formula & space group & system & theory & remark & result & lab value \\
\hline
Fe5NiC2 & C2 & - & PET-OMat-S (machine-learned potential) & - & bulk elastic modulus 201 GPa & - \\
NiZnAl4 & I422, #97 & (100) slab, film thickness 15.1 Å & MACE-MPA-0 (machine-learned potential) & - & specific surface energy 0.99 J m-2 & - \\
ordered W0.5Mo0.5Si2 & C2/m, #12 & (100) slab, film thickness 15.6 Å & RPBE & - & N(E) within ~0.2 eV of EF 0.286 states/eV per atom & - \\
Li4Ag2InBi & R3m, #160 & - & RPBE & - & N(E) within ~0.2 eV of EF 0.247 states/eV per atom & - \\
ordered Sn0.2Si0.3Ge0.5 & Cm, #8 & point defect As_Ge (site 2 of 5), 1 of 15 replaced & PET-OMAD-S (machine-learned potential) & - & energy of substitution 0.42 eV & - \\
LiSbSe2 & P21/m & - & HSE06@PBE & doubtful: the step to a band edge, which was taken from another method's bands, may not hold here & theoretical direct gap Eg,dir 0.411 eV & - \\
ordered In0.5Ga0.5AlO3 & R3, #146 & - & DFT (PBEsol) & - & volume 9.8 Å³ per atom & - \\
Zn2PI & P3m1, #156 & (11-20) slab, film thickness 4.0 Å & DFT (PBEsol) & - & electron affinity χ 3.04 eV & - \\
hcp Ag & P63/mmc & In substituting for Ag, 4.17% In & DFT (PBE) & - & unit cell dimension a 2.938 Å; c-axis lattice parameter 4.834 Å; average distance from the dopant site to its 12 nearest neighbors 2.966 Å; relative change in volume per atom 0.967 % & - \\
ordered Ge0.75Si0.25 & R3m, #160 & point defect Sb_Si, 1 of 7 replaced & MACE-MPA-0 (machine-learned potential) & - & energy of substitution 0.33 eV & - \\
Ti3Co3Ge2Si & P3, #143 & point defect Co_Ti^{0}, periodic cell with 27 atoms & r2SCAN+rVV10 & doubtful: the average over energy may be far from the value at the Fermi level itself, and can even change the other way & N(E) within ~0.4 eV of EF 0.697 states/eV per atom & - \\
ordered AgAsS1.5TeSe0.5 & Cm, #8 & - & DFT-LDA & - & theoretical Eg 0.00 eV & - \\
YGa2N3 & P3m1, #156 & point defect V_Ga^{0} (site 1 of 2), 24-atom supercell, referenced to the pure elements & PET-OMat-S (machine-learned potential) & - & ΔEf 6.33 eV & - \\
manganese sulfide & Fm-3m, #225 & (001) slab, film thickness 14.9 Å & DFT (PBE) & not the ground state & workfunction 4.02 eV & - \\
KMgBi & P4/nmm, #129 & point defect V_Mg^{0}, periodic cell with 24 atoms & r2SCAN meta-GGA & - & average nearest-neighbor outward relaxation at the defect site -0.010 Å; max. displacement of host atoms 0.119 Å & - \\
TaP4 & C2/c, #15 & (001) slab, film thickness 11.1 Å & DFT (PBE) & - & N(E) within ~0.2 eV of EF 0.395 states/eV per atom & - \\
SnSi5C6 & P3m1 & B substituting for C (site 6 of 6), 1 in 24 & DFT (PBEsol) & doubtful & energy of substitution 0.80 eV & - \\
fcc titanium & - & point defect Sn_Ti, 1 of 27 replaced & DFT (PBE) & - & N(E) within ~0.4 eV of EF 1.574 states/eV per atom & - \\
ZrSn2SSe5 & P3m1, #156 & point defect Al_Sn (site 2 of 2), 1 of 8 replaced & DFT-LDA & doubtful & total magnetic moment per cell 0.000 μ_B; largest local magnetic moment (spin contribution) 0.000 μ_B & - \\
alpha-PbO & P4/nmm & sheet, 2 layers & rev-vdW-DF2 & - & theoretical Eg 2.04 eV & bulk PbO (α, P4/nmm): band gap = 1.96 eV (direct) \\
ordered Mg0.5Zn0.5Se & R3m, #160 & - & DFT (PBEsol) & - & unit cell dimension a 4.084 Å; c-axis lattice parameter 20.13 Å; crystallographic density Dx 4.242 g/cm3; average nearest-neighbour interatomic distance 2.473 Å; minimum atomic pair distance r_min 2.441 Å & - \\
MoPt2 & Immm, #71 & point defect V_Mo^{0}, 27-atom supercell, Pt-rich conditions & PET-OMat-S (machine-learned potential) & - & ΔEf 1.27 eV & - \\
BiSbSeTe2 & Cm & (010) surface, 4.2 Å film & DFT (PBEsol) & - & electron affinity χ 3.66 eV & - \\
SiTiN2 & R-3m, #166 & (11-20) slab, film thickness 5.6 Å & SevenNet-l3i5 (machine-learned potential) & - & specific surface energy 2.00 J m-2 & - \\
brannerite-type cadmium metavanadate & C2/m, #12 & - & optB88-vdW & - & enthalpy of formation -2.53 eV atom⁻¹ & - \\
NaPtInPb & F-43m, #216 & (110) slab, film thickness 4.9 Å & DFT (PBEsol) & - & specific surface energy 0.32 J m-2 & - \\
MgCoF4 & Cmmm, #65 & - & PET-OMat-S (machine-learned potential) & - & volume 11.7 Å³ per atom & - \\
Si7C & - & ultrathin sheet & DFT (PBE) & - & E_vac − E_VBM 4.70 eV & - \\
CaF2 & Pnma & (010) surface, 7.3 Å film & HSE06@PBE & - & electron affinity χ 1.12 eV & - \\
ZrHf2O6 & C222, #21 & - & SevenNet-l3i5 (machine-learned potential) & - & volume 25.5 Å³ per atom & - \\
ottemannite tin sesquisulfide & - & (010) slab, film thickness 5.7 Å & DFT (PBEsol) & - & specific surface energy 0.50 J m-2 & - \\
bismuth vanadate & P4/nbm, #125 & (100) slab, film thickness 11.2 Å & DFT (PBE) & - & theoretical direct gap Eg,dir 1.661 eV & - \\